Simulation summary

| Formula | Space group | System | Method | Remark | Energy of substitution [eV] |
|---|---|---|---|---|---|
| SrAgCu2Sb2 | P-3m1 | point defect K_Sr, 1-in-4 replacement | r2SCAN+D3(BJ)+SOC | doubtful: it includes the strain energy of another functional's geometry | 1.54 |